DFT results

amorphous-phase InGaZnO4, In atom (bonded to 5 O; 2.85 Å from the defect) at an O vacancy holding one H (charge +1; as H on metal; the missing O was bonded to 2 Ga and 1 Zn; nearest metals Ga at 1.8 Å, Zn at 2.0 Å, Ga at 2.8 Å, In at 2.9 Å and In at 3.4 Å) / HSE06 on r²SCAN geometries (remark: such values missed their lab check, which had only other elements; a learned potential made the glass; includes a lasting rearrangement of the glass) / ¹¹⁵In NMR quadrupolar coupling parameter C_Q -245 MHz